| Compound | Symmetry | Case | Theory | Remark | Emission peak energy for radiative electron capture in charge state -1 [eV] |
|---|---|---|---|---|---|
| triclinic ordered Hf0.5Zr0.5O2 | P-1, triclinic | Cu on the Hf site, ordered alloy | r2SCAN with HSE06 band edges | such peaks were too low in GaN; this method missed its lab check on levels | 2.53 |